Simulation summary

[GGA-PBE] AuBi2 in #225: second-order elastic constant C44 = 3.19 GPa, Poisson's ratio (Hill) = 0.451, polycrystalline P-wave velocity = 2.523 km s⁻¹, polycrystalline transverse sound velocity = 0.752 km s⁻¹, elastic Debye temperature θ_D = 82.51 K
[r²SCAN] half-Heusler NiMnSb: E_form = -0.39 eV atom⁻¹
[GGA-PBEsol] KGaSiO4 in #173 (remark: without LO-TO splitting): highest phonon wavenumber at q = 0 (without LO–TO splitting) = 1079 cm-1
[GGA-PBE] Ru2CoNiAl4 in R-3m: a = 4.158 Å, lattice parameter c = 20.35 Å, calculated density = 6.992 g/cm^3, mean nearest-neighbour distance = 2.527 Å, minimum distance from Co to its nearest neighbors = 2.512 Å, longest Co–neighbour distance in the first coordination sphere = 2.536 Å